Crystal; Symmetry; System; Theory; Remark; Defect formation energy [eV]
Y₃IrAl₃SnGe; P3, no. 143; neutral V_Al, 27-atom host supercell, chemical potentials taken from the elemental phases; HSE06 hybrid DFT; doubtful: it includes the strain energy of another functional's geometry; 2.2